When silicon in place of an ruthenium atom in amorphous Ru₅₀Zr₅₀ (average over sites) is calculated with DFT (r2SCAN) (remark: not checked against measurements; a learned potential made the glass), the E_f of the substitutional defect relative to bulk Si and bulk Ru is -1.05 eV. We ran BEEF-vdW on rescaled rev-vdW-DF2 geometries on Ag in place of one Mo atom 1.2 Å below the Si-terminated hexagonal MoSi2(10-11) surface (Ag relaxes off the site) (remark: the same calculation in rev-vdW-DF2 missed its lab check on pure metals) and found that its Ag-for-Mo substitution energy vs. solid silver and molybdenum is 2.00 eV and its solute segregation energy (zero at the corresponding site 4.6 Å deep, negative where this site is more stable) is -1.66 eV. When a single Ni dopant replacing a host atom 4.5 Å under the Ti(0001) surface is calculated with BEEF-vdW on rescaled rev-vdW-DF2 geometries (remark: the same calculation in rev-vdW-DF2 missed its lab check on pure metals; magnetic, but relaxed without spin), the formation energy of substitutional Ni with respect to elemental solid Ti and ferromagnetic bulk Ni is -0.20 eV. When Pd in place of one Si atom 4.4 Å below the Co/Si-terminated CoSi(100) surface is calculated with r2SCAN+rVV10 on rescaled rev-vdW-DF2 geometries (remark: the same calculation in rev-vdW-DF2 missed its lab check on pure metals; the slab may have a lower magnetic state; the clean slab may be magnetic), the Pd-for-Si substitution energy vs. solid palladium and silicon is 2.44 eV. When Si in place of one Ti atom 0.8 Å below the Si/Ti-terminated TiSi(210) surface (axes b < c < a) is calculated with BEEF-vdW on rescaled rev-vdW-DF2 geometries (remark: the same calculation in rev-vdW-DF2 missed its lab check on pure metals), the Si-for-Ti substitution energy vs. solid silicon and titanium is 2.84 eV and the solute segregation energy (zero at the corresponding site 5.1 Å deep, negative where this site is more stable) is -1.09 eV. When tin in place of an zirconium atom in amorphous Ni₅₀Zr₅₀ (average over sites) is calculated with RPBE on r2SCAN geometries (remark: not checked against measurements; a learned potential made the glass; only 2 sites gave a value), the E_f of the substitutional defect relative to bulk Sn and bulk Zr is -0.44 eV. We ran RPBE on rescaled rev-vdW-DF2 geometries on H in place of one Pd atom in the top plane of the Pd(100) surface (H sits at the side of the vacancy, whose formation is included) (remark: the same calculation in rev-vdW-DF2 missed its lab check on pure metals) and found that its substitutional formation energy of H on the Pd site relative to ½ H₂(g) and bulk Pd is 0.19 eV and its solute segregation energy (zero at the corresponding site 3.9 Å deep, negative where this site is more stable) is -0.68 eV. We ran DFT (r2SCAN) on indium in place of an tungsten atom in amorphous W₄N (average over sites) (remark: not checked against measurements; a learned potential made the glass) and found that its E_f of the substitutional defect relative to bulk In and bulk W is 1.30 eV. We ran RPBE on rescaled rev-vdW-DF2 geometries on one iridium atom incorporated on the nickel sublattice of NiSi at 3.3 Å below the Ni/Si-terminated (010) face (axis convention b < a < c) (remark: the same calculation in rev-vdW-DF2 missed its lab check on pure metals) and found that its substitution energy of Ir for Ni relative to solid Ir and ferromagnetic bulk Ni is -0.42 eV and its solute segregation energy (zero at the corresponding site 5.0 Å deep, negative where this site is more stable) is -0.01 eV. When Pd on Zr's site in amorphous Ni50Zr50 (mean over sites) is calculated with PBEsol on r2SCAN geometries (remark: not checked against measurements; a learned potential made the glass; only 2 sites gave a value), the E_f of the substitutional defect relative to bulk Pd and bulk Zr is -0.57 eV. We ran r2SCAN+rVV10 on rescaled rev-vdW-DF2 geometries on a single Pd_Si defect 6.1 Å beneath the Si-terminated CoSi₂(111) surface (remark: the same calculation in rev-vdW-DF2 missed its lab check on pure metals; the thin clean slab is slightly more stable with its upper planes slid) and found that its Pd-for-Si substitution energy vs. solid palladium and silicon is 1.03 eV. When a single Ir_Al defect 5.7 Å beneath the Al-terminated NiAl(100) surface is calculated with BEEF-vdW on rescaled rev-vdW-DF2 geometries (remark: the same calculation in rev-vdW-DF2 missed its lab check on pure metals; the clean slab may be magnetic), the Ir-for-Al substitution energy vs. solid iridium and aluminum is 1.42 eV. We ran RPBE on rescaled rev-vdW-DF2 geometries on a single Pt_Ti substitution 2.2 Å below the (100) surface of TiN (remark: the same calculation in rev-vdW-DF2 missed its lab check on pure metals; run without spin, though it may be magnetic) and found that its Pt-for-Ti substitution energy vs. solid platinum and titanium is 6.11 eV and its solute segregation energy (zero at the corresponding site 4.2 Å deep, negative where this site is more stable) is -1.04 eV. We ran BEEF-vdW on rescaled rev-vdW-DF2 geometries on the Mg_Ni defect at a site 4.0 Å under the (111) surface of ferromagnetically ordered Ni (remark: the same calculation in rev-vdW-DF2 missed its lab check on pure metals) and found that its substitution energy of Mg for Ni relative to solid Mg and ferromagnetic bulk Ni is -0.15 eV. When one Pd atom filling a single Zr vacancy 4.6 Å beneath the Si-terminated (021) facet of ZrSi₂ (lattice constants c < a < b) is calculated with RPBE on rescaled rev-vdW-DF2 geometries (remark: the same calculation in rev-vdW-DF2 missed its lab check on pure metals), the Pd-for-Zr substitution energy vs. solid palladium and zirconium is 2.76 eV. We ran rev-vdW-DF2 on substitutional Nb at a top-layer Si site of the Si-terminated NbSi₂(101̄2) surface (remark: this method missed its lab check on pure metals) and found that its Nb-for-Si substitution energy vs. solid niobium and silicon is 1.84 eV and its solute segregation energy (zero at the corresponding site 4.1 Å deep, negative where this site is more stable) is -0.01 eV. We ran rev-vdW-DF2 on Zr in place of one Ta atom 1.2 Å below the Si-terminated TaSi2(10-12) surface (remark: this method missed its lab check on pure metals) and found that its Zr-for-Ta substitution energy vs. solid zirconium and tantalum is -0.63 eV and its solute segregation energy (zero at the corresponding site 4.2 Å deep, negative where this site is more stable) is -0.50 eV. We ran r2SCAN+rVV10 on rescaled rev-vdW-DF2 geometries on H_Ti defect at a depth of 4.2 Å in Si-terminated C49-TiSi₂(021) (axes a < c < b, H sits at the side of the vacancy, whose formation is included) (remark: the same calculation in rev-vdW-DF2 missed its lab check on pure metals; the real surface would probably be partly covered by its own adatoms) and found that its substitutional formation energy of H on the Ti site relative to ½ H₂(g) and bulk Ti is 4.02 eV and its solute segregation energy (zero at the corresponding site 4.5 Å deep, negative where this site is more stable) is 0.07 eV. When a single Ag dopant replacing a host atom 0.3 Å under the Ru(101̄1) surface is calculated with r2SCAN+rVV10 on rescaled rev-vdW-DF2 geometries (remark: the same calculation in rev-vdW-DF2 missed its lab check on pure metals), the Ag-for-Ru substitution energy vs. solid silver and ruthenium is 0.30 eV and the solute segregation energy (zero at the corresponding site 4.4 Å deep, negative where this site is more stable) is -1.54 eV. When H in place of one W atom 5.1 Å below the Si-terminated tetragonal WSi2(112) surface (H sits at the side of the vacancy, whose formation is included) is calculated with r2SCAN+rVV10 on rescaled rev-vdW-DF2 geometries (remark: the same calculation in rev-vdW-DF2 missed its lab check on pure metals), the substitutional formation energy of H on the W site relative to ½ H₂(g) and bulk W is 3.59 eV. When a single I_Sc defect 4.8 Å beneath the Sc-terminated ScSi(010) surface (lattice constants c < a < b) is calculated with r2SCAN+rVV10 on rescaled rev-vdW-DF2 geometries (remark: the same calculation in rev-vdW-DF2 missed its lab check on pure metals; run without spin, though it may be magnetic; metastable, as a structure with a displaced host atom lies lower), the substitution energy of I for Sc (I referenced to gas-phase HI minus ½ H₂, Sc to solid Sc) is 4.26 eV. When H in place of one Pt atom 4.6 Å below the Pt(111) surface (H sits at the side of the vacancy, whose formation is included) is calculated with RPBE on rescaled rev-vdW-DF2 geometries (remark: the same calculation in rev-vdW-DF2 missed its lab check on pure metals), the substitutional formation energy of H on the Pt site relative to ½ H₂(g) and bulk Pt is 0.52 eV. When rhenium in place of an ruthenium atom in amorphous Ru₈₀P₂₀ (average over sites) is calculated with PBEsol on r2SCAN geometries (remark: not checked against measurements; a learned potential made the glass), the E_f of the substitutional defect relative to bulk Re and bulk Ru is -0.15 eV. We ran PBEsol on r2SCAN geometries on yttrium in place of an hafnium atom in amorphous Hf₄₁Si₁₁N₄₈ (average over sites) (remark: not checked against measurements; a learned potential made the glass) and found that its E_f of the substitutional defect relative to bulk Y and bulk Hf is -0.12 eV.